First-principles data

With DFT-PBEsol, we obtain for Ti$_{2}$Sb$_{2}$TeSe in Imm2, #44 an E$_{form}$ of -0.63 eV atom⁻¹.

With MACE-MPA-0 (machine-learned potential), we obtain for Ta3Mn8Hg in P3m1 an E$_{form}$ of -0.10 eV atom⁻¹.

With DFT-PBEsol, we obtain for CsSb in P2$_{1}$/c, #14 an E$_{form}$ of -0.47 eV atom⁻¹.

With BEEF-vdW, we obtain for Bi$_{2}$Se$_{5}$ in C2/m, #12 (remark: doubtful: it includes the strain energy of another functional's geometry) an E$_{form}$ of -0.09 eV atom⁻¹.

With hybrid DFT (HSE06), we obtain for Cu$_{2}$GeAs$_{2}$ in I-42d, #122 (remark: doubtful: it includes the strain energy of another functional's geometry) an E$_{form}$ of 0.00 eV atom⁻¹.

Calculations on RePt$_{6}$Zn in P4/mmm, #123 with SevenNet-0 (machine-learned potential) yield an E$_{form}$ of -0.21 eV atom⁻¹.

Calculations on RuW$_{3}$Ni$_{2}$Cu$_{2}$Al$_{8}$ in Fmmm, #69 with optB86b-vdW (remark: doubtful: it includes the strain energy of another functional's geometry) yield an E$_{form}$ of -0.21 eV atom⁻¹.

Calculations on Mg$_{4}$NiRhPd$_{2}$Sb$_{4}$ in I222, #23 with PET-OMat-S (machine-learned potential) yield an E$_{form}$ of -0.48 eV atom⁻¹.

With MACE-MPA-0 (machine-learned potential), we obtain for Sn3SiO in Cmcm (remark: doubtful: it relaxed to a cell whose proportions differ from the given one's by over 8%) an E$_{form}$ of -0.19 eV atom⁻¹.

With hybrid DFT (HSE06), we obtain for In5BP4Sb2 in Cm (remark: doubtful: it includes the strain energy of another functional's geometry) an E$_{form}$ of -0.06 eV atom⁻¹.

With vdW-DF-cx, we obtain for CoPtNi$_{2}$Si$_{5}$ in P3m1, #156 (remark: doubtful: it includes the strain energy of another functional's geometry) an E$_{form}$ of -0.39 eV atom⁻¹.

With RPA@r2SCAN, we obtain for KSbSeTe in R3m an E$_{form}$ of -0.66 eV atom⁻¹.

With DFT-PBEsol, we obtain for Sc$_{6}$C$_{2}$N in C2/m, #12 an E$_{form}$ of -0.81 eV atom⁻¹.

Calculations on NbNi2Si in Fm-3m with DFT (r2SCAN) yield an E$_{form}$ of -0.37 eV atom⁻¹.

With PET-OMat-S (machine-learned potential), we obtain for CoRuSb$_{2}$ in P2$_{1}$/m, #11 an E$_{form}$ of -0.11 eV atom⁻¹.

With DFT-PBEsol, we obtain for Ba$_{4}$AgAu$_{2}$Bi in R3m, #160 (R3m atomic arrangement with 25% mixed pairs) an E$_{form}$ of -0.63 eV atom⁻¹.